{"formula": "TiRuS₄", "sg": "Cmmm", "case": "pressurized to 5 GPa", "xc": "DFT (PBEsol)", "volume per atom [Å3/atom]": 17.3}
{"formula": "ZnSnO2", "sg": "P4mm", "xc": "rev-vdW-DF2", "volume per atom [Å3/atom]": 17.3}